Calculated properties

| Crystal | Space group | System | Functional | Remark | Result |
|---|---|---|---|---|---|
| ZrSSe | P3m1 | sheet, 3 layers | HSE06@PBE | - | calculated smallest direct gap 2.310 eV |
| ordered In₀.₅Ga₀.₅N (110) surface | I4̄2d, #122 | 5.1 Å slab | PBEsol | - | electron affinity 4.50 eV |
| IrCoGeSi (001) surface | P2₁, #4 | 9.6 Å slab | PBEsol | doubtful: it includes the strain energy of another functional's geometry | surface energy 1.80 J/m2 |
| CoNi₃Si₈ | Pm3̄m, #221 | substitutional Bi on the Si site, sublattice concentration 1/16 | PBEsol | doubtful: it includes the strain energy of another functional's geometry | substitution energy 3.21 eV |